Computed values

Task: estimate the HSE06 on r²SCAN geometries result for a Zn atom (bonded to 4 O; to 5 O without the defect; 2.19 Å from the defect) at an O vacancy holding one H (charge -1; as H on metal; the missing O was bonded to 2 In and 2 Zn; nearest metals Zn at 1.6 Å, Zn at 2.2 Å, In at 2.3 Å, In at 2.6 Å and Zn at 3.1 Å) in amorphous-phase InGaZnO$_{4}$ (remark: such values missed their lab check; a learned potential made the glass; it may ionize in a larger cell; metals trap two of the electrons, and in HSE06 such forms are almost never as stable as charge +1; includes a lasting rearrangement of the glass).
Answer: QCC C_Q for Zn-67 19.1 MHz